Calculated properties

Compound  Space group  Case  Theory  Remark  ΔHf [eV/atom]
TiSe2  -  two-dimensional (2D) nanosheet  DFT-LDA  -  -1.1
InBNP  Cm  -  PW91  doubtful: it includes the strain energy of another functional's geometry  0.1
LiCaAlAs2  Pmmm  -  r2SCAN meta-GGA  doubtful: it includes the strain energy of another functional's geometry  -0.3
Al2B2N3As  P-6m2  -  rev-vdW-DF2  -  1.2
In4Ga2P3As3  Cm  -  PET-OMat-S+D3(BJ) (machine-learned potential)  -  -0.2
SrH4As2O8  P-1  -  SevenNet-0 (machine-learned potential)  -  -1.5
NaKCl2  R-3m  -  DFT (PBE)  -  -1.9
Cd4HgS5  I-4  -  MACE-MPA-0 (machine-learned potential)  -  -0.5
NiPdGeSi  Pm  -  DFT-LDA  -  -0.5
Ti12Zn2TlSn  P-6m2  -  MACE-MPA-0 (machine-learned potential)  -  -0.1
ZrSiC2  P3m1  -  DFT (PBE)  doubtful: it includes the strain energy of another functional's geometry  -0.1
GaAlBN3  P3m1  -  DFT-LDA  doubtful: it includes the strain energy of another functional's geometry  -1.1